Task: estimate the PBEsol ΔSCF on r2SCAN+rVV10 geometries result for a surface Cu atom (bonded to 9 Cu, and to S of the adsorbate; level with the adsorbate-free surface's top heavy atom; one of 2 alike) beside reacted SOCl2 (split into OS (on Cu) and 2 × Cl (on Cu)) on pristine Cu(111) (at a coverage of 1.14/nm²) (remark: other products may be lower).
Answer: binding energy of the Cu 2p3/2 photoemission line (zero at the Fermi level, calibrated using one measured line) 932.87 eV and Cu 2p3/2 CLS relative to the substrate component 0.06 eV

Task: estimate the r2SCAN meta-GGA result for Cᵢ in alpha-Al₂O₃ [R3̄c, rhombohedral] (charge +4, atom: C with 4 O at 1.37 to 1.43 Å and 2 Al at 2.18 to 2.24 Å, part of the defect) (remark: metastable, as the same atoms form a lower defect).
Answer: ground-state Bader charge of C 2.10 e

Q: What does rev-vdW-DF2 give for cyclo[C(CC)CCH(O)CCHCH] adsorbed on Mo(111) (remark: this method missed its lab check)?
A: The formation energy E_f with respect to gaseous CH₄, H₂O and H₂ is 7.64 eV.

Task: estimate the r2SCAN molecular dynamics result for one impact of a neutral 6.8 eV Xe atom on bare Pt(111) surface (impact at 45° to the surface normal on a slab at 0 K, incoming line at perpendicular distances of 1.69 and 0.41 Å from two uppermost Pt atoms, depth positive below the highest host atom and negative above) (remark: one trajectory, not a mean).
Answer: kinetic energy of the target slab 379 fs into the simulation 0.93 eV

Q: What does r2SCAN+rVV10 on r2SCAN geometries give for the recoil ejection of F from the surface of Si(100)-(2×1), with one OH and one H on each dimer, and every OH on the same side of the row, then modified (OH replaced by F: 2.5 per nm²) (kick along the outward normal to the F atom, which has 1 F-Si bond to the surface and lies 0.60 Å below the highest atom, 1.18 nm² cell at 0 K) (remark: the same calculation in r2SCAN missed its lab check on differences between elements' cohesive energies)?
A: The energy to remove a neutral F atom to infinity without relaxation is 5.82 eV.

Q: What does transition-state theory on ωB97M-V//PBE0-D3(BJ) give for the gas-phase reaction SiH3(NMe2) + NH3 → SiH2(NH2)(NMe2) + H2 (remark: not checked against measurements; the barrier from the reactants' complex may be much higher)?
A: The log10 of the pseudo-first-order rate constant in s⁻¹ at 100 Pa of co-reactant and 200 °C is -14.4, the log10 of the pseudo-first-order rate constant in s⁻¹ at 100 Pa of co-reactant and 300 °C is -11.6 and the log10 of the pseudo-first-order rate constant in s⁻¹ at 100 Pa of co-reactant and 400 °C is -9.5.

Task: estimate the DFT-LDA result for Ca/Ta co-doped zinc-blende GaN (4.17% Ca and 2.08% Ta, as fractions of cation sites) (unstressed, disorder represented by a single Ga₄₅Ca₂TaN₄₈ quasirandom cell) (remark: not checked against measurements).
Answer: total energy relative to the wurtzite structure 27.2 meV per formula unit

Task: estimate the PBE0-D3(BJ)/SMD//B3LYP-D4 result for Si–O hydrolysis (cluster: Si(OSiH₃)₃-OSiH₃, model for: SiO₂, reagent and solvent: water) (associative route in pure H₂O, 3 explicit waters in addition to the reactants) (remark: this method missed its lab check).
Answer: largest free energy barrier at 25 °C measured from the reactants or any preceding minimum 87.2 kJ/mol and base-10 logarithm of the per-bond Eyring rate (s⁻¹) in neat water at 25 °C -2.5